DFT results

* wurtzite gallium nitride (P6_3mc), Li(Ga)–Zn(Ga) complex, charge q = -1, electron spin 1, symmetry ≈ Cs: r²SCAN on HSE06 geometries integrated spin density summed over all Ga sites -0.04 electrons, integrated spin density summed over all Li sites 0.05 electrons, integrated spin density summed over all N sites 1.96 electrons, integrated spin density summed over all Zn sites 0.03 electrons